DFT results

We ran RPBE//r2SCAN+rVV10 on the etch step (*O)3SiF + HF(g) + HF(g) → (*O)2SiF2 + *OH + HF(g) (HF breaking the Si-O back bond, with a second HF as the proton's relay) on F/α-cristobalite SiO2(101) at a coverage of 4.9 nm⁻² (1.63 nm² cell) (remark: not checked against measurements) and found that its co-adsorption energy of both molecules before reaction (negative if bound) is -0.18 eV, its reaction energy (from the separated reactants to the separated products) is 0.66 eV, its reaction energy (from the separated reactants to the separated products, at the best site found) is -0.03 eV and its reaction energy (from the separated reactants to the adsorbed products, before desorption) is 0.51 eV.
When the etch step (*N)2(*NH)SiF + HF(g) + H2O(g) → (*N)2SiF2···*NH2 + H2O(g) (HF adding across the Si-N back bond (to *NH), with H2O as the proton's relay) on (0001) face of beta-Si3N4 bearing 6.0 fluorine atoms and 6.0 NH groups per square nanometer (1.50 nm² cell) is calculated with RPBE//r2SCAN+rVV10 (remark: not checked against measurements), the co-adsorption energy of both molecules before reaction (negative if bound) is -0.34 eV, the reaction energy (from the separated reactants to the separated products) is 0.77 eV, the reaction energy (from the separated reactants to the adsorbed products, before desorption) is 0.96 eV and the desorption energy of the gaseous product is -0.19 eV.
When the etch step (*Si)Si(OH)3 + H2O(g) + H2O(g) → *SiH + H2O(g) + Si(OH)4(g) (H2O breaking the last Si-Si back bond, with a second H2O as the proton's relay; once the site has reacted with 2 H2O) on H-covered Si(111) with one adatom bound to each topmost Si (1.15 nm² cell) is calculated with r2SCAN+rVV10 (remark: not checked against measurements), the co-adsorption energy of both molecules before reaction (negative if bound) is -1.05 eV.
When the etch step (*Si)2(*SiH)Ge(OH) + H2O(g) + H2O(g) → (*Si)(*SiH)Ge(OH)2 + *SiH + H2O(g) (H2O breaking the Ge-Si back bond, with a second H2O as the proton's relay) on Si0.5Ge0.5(100)-(2×1), with one H on each dimer atom (at the Ge that starts bonded to O at 1.81, Si at 2.40, Si at 2.41 and Si at 2.46 Å, whose 2.41 Å bond breaks, 1.22 nm² cell) is calculated with RPBE//r2SCAN+rVV10 (remark: not checked against measurements; one random arrangement of the alloy), the co-adsorption energy of both molecules before reaction (negative if bound) is -0.07 eV, the reaction energy (from the separated reactants to the separated products) is 0.75 eV, the reaction energy (from the separated reactants to the adsorbed products, before desorption) is 0.75 eV and the desorption energy of the gaseous product is 0.00 eV.
When the etch step (*Ge)(*GeH)2GeH + HF(g) + NH3(g) → (*Ge)(*GeH)2GeF + H2(g) + NH3(g) (HF replacing H, with NH3 as the proton's relay) on H-covered Ge(110) with one adatom bound to each topmost Ge (1.36 nm² cell) is calculated with HSE06-D3(BJ)//r2SCAN+rVV10 with a ωB97M-V cluster correction (remark: not checked against measurements), the co-adsorption energy of both molecules before reaction (negative if bound) is -0.81 eV, the reaction energy (from the separated reactants to the separated products) is -0.32 eV, the reaction energy (from the separated reactants to the adsorbed products, before desorption) is -0.63 eV and the desorption energy of both gaseous products is 0.31 eV.